First-principles data

Task: estimate the PBE result for CaP (Fm-3m).
Answer: magnetic moment 0.00 μ_B/atom

Q: What does optB86b-vdW give for YTeSe (P4/nmm)?
A: The magnetic moment is 0.00 μ_B/atom.

Task: estimate the r2SCAN+rVV10 result for Cu2PtBr6 (P-31m).
Answer: magnetic moment 0.00 μ_B/atom

Task: estimate the r2SCAN result for CaMnAs2 (Imm2, No. 44).
Answer: magnetic moment 0.00 μ_B/atom